First-principles data

| Crystal | Space group | Case | Method | Remark | Result |
|---|---|---|---|---|---|
| Co2Sb3 (10-11) surface | R-3c, No. 167 | 7.9 Å thick film | DFT-LDA | doubtful: it includes the strain energy of another functional's geometry | surface energy γ 1.34 J/m^2 |
| TiNb5Mo4Co2 | I4mm, No. 107 | - | HISS | - | computed bandgap energy 0.00 eV |
| ordered Cs0.6Rb0.4I | - | thin (100)-oriented layer, t_film ≈ 8 Å, surface ∥ parent {211}_cubic, outermost Cs → Tl | sX-LDA | - | computed bandgap energy 2.54 eV |
| TlCuHfS3 (110) surface | Cmcm, No. 63 | 10.6 Å thick film | r2SCAN meta-GGA | - | surface energy γ 0.55 J/m^2 |
| NbPd2 | - | thin (010)-oriented layer, ~10 Å thick, outermost Pd replaced by Ag | HSE06 hybrid DFT | - | computed bandgap energy 0.00 eV |
| Mg2Pt6B | Fm-3m | Cd substituting for Mg, 1 in 8 | HSE06 hybrid DFT | - | substitution energy E_sub 1.44 eV |
| La2O (110) surface | P4/mmm, No. 123 | 7.7 Å thick film | r2SCAN+SOC | - | work function Φ 2.46 eV |
| K2TlFeO4 | I-4 | Ni substituting for Fe, 1 in 4 | r2SCAN meta-GGA | not the ground state | total magnetization of the cell 18 μB; largest on-site spin moment 3.943 μB |